First-principles data

According to DFT-r2SCAN, Nb2Pd7 (C2/m) has a mass per unit volume of 10.91 g/cm^3, a nearest-neighbor distance averaged over all atoms of 2.574 angstrom, a lattice parameter a of 4.892 angstrom, a cell length b of 9.211 angstrom, a length of lattice vector c of 6.748 angstrom and an angle between the a and c axes of the conventional cell of 111.2 degrees.
At the MACE-MPA-0 (machine-learned potential) level, MgPbSnS3 (P3m1) shows an atomic volume of 23 Å3/atom.
According to SevenNet-l3i5 (machine-learned potential), HfZr2Pt2NiAl3 (Imm2) has a G<sub>Hill</sub> of 22.22 GPa, a Hill Young's modulus E<sub>H</sub> of 63.43 GPa, a highest Gamma-point phonon wavenumber of the calculated cell of 311.4 cm-1, a Voigt-Reuss-Hill Poisson ratio ν<sub>VRH</sub> of 0.427, a speed of sound (longitudinal, polycrystalline) of 4.277 km s⁻¹ and a shear sound speed (polycrystalline) of 1.527 km s⁻¹.
According to SevenNet-0 (machine-learned potential), Al<sub>6</sub>AuCuLa<sub>6</sub>Si<sub>4</sub> (P-62m) (biaxially strained by +1.5% in the (0001) plane) has a ΔE vs. the undeformed cell of 1.709 meV/atom and an average in-plane stress (tensile positive) of 0.828 GPa.
According to DFT-r2SCAN, Li<sub>4</sub>Sr<sub>3</sub>Si<sub>2</sub> (C2/m) has a formation energy of -0.2 eV atom⁻¹.
According to optPBE-vdW, AlLuH<sub>6</sub> (R-3m) (2 GPa) has a m<sub>e</sub>* of 0.29 m₀.
According to SevenNet-l3i5 (machine-learned potential), BiYLa<sub>2</sub>O<sub>4</sub>Te<sub>2</sub> (Amm2) has an atomic volume of 22 Å3/atom.
According to PET-OMat-S (machine-learned potential), PtNiTa<sub>6</sub> (Pm-3) has an atomic volume of 17 Å3/atom.
According to DFT-PBEsol, VZr<sub>8</sub> (I4/mmm) (biaxially strained by +3% in the (001) plane) has an atomic volume of 21 Å3/atom.
At the DFT-r2SCAN level, MoPtO<sub>4</sub> (P2/c) shows a reflectance R at λ = 589 nm of 31.81 %, a 589 nm refractive index of 1.856, a k (589 nm) of 1.652, a 193 nm refractive index of 1.841 and a k (193 nm) of 1.420.
At the DFT-HSE06 level, BaGe<sub>2</sub> (P-3m1) (in the BaSi<sub>2</sub> lattice) shows an average DOS within approximately ±0.2 eV of the Fermi level of 0.094 states/eV per atom.
At the GFN1-xTB (tight binding) level, GaB<sub>5</sub>N<sub>3</sub>As<sub>3</sub> (Cm) shows an average DOS within approximately ±0.4 eV of the Fermi level of 0.079 states/eV per atom.
In the lab, unstrained MgTe (wurtzite, P63mc) shows a density of 3.86 g/cm³ (calculated (X-ray) density). At the DFT-HSE06 level, B8 MgTe (under uniaxial strain of -0.5% in the [1-100] direction) shows a length of lattice vector c of 6.836 angstrom, a mass per unit volume of 4.854 g/cm^3, a nearest-neighbor distance averaged over all atoms of 2.956 angstrom, a minimum first-shell distance around Mg of 2.956 angstrom, a maximum first-shell Mg–neighbour separation r<sub>max</sub> of 2.965 angstrom and a mean transverse strain ε<sub>trans</sub> of 0.146 %.
According to DFT-r2SCAN, NiCuAl<sub>4</sub>Ru<sub>6</sub> (P3m1) (in the Ru<sub>6</sub>Co<sub>4</sub>CuNi lattice) has an average DOS within approximately ±0.4 eV of the Fermi level of 0.618 states/eV per atom.
At the HSE12+SOC level, Zn<sub>2</sub>CsI<sub>5</sub> (C2) shows a shear sound speed (polycrystalline) of 0.868 km s⁻¹ and a θ<sub>D</sub>^el of 81.05 K.
According to DFT-PBEsol, InAuSr<sub>2</sub> (Amm2) has an average DOS within approximately ±0.2 eV of the Fermi level of 0.790 states/eV per atom, an average band velocity magnitude at E<sub>F</sub> of 3.942 10⁵ m/s, a G<sub>Hill</sub> of 12.48 GPa, a Hill Young's modulus E<sub>H</sub> of 33.25 GPa, a Voigt-Reuss-Hill Poisson ratio ν<sub>VRH</sub> of 0.332 and a speed of sound (longitudinal, polycrystalline) of 2.779 km s⁻¹.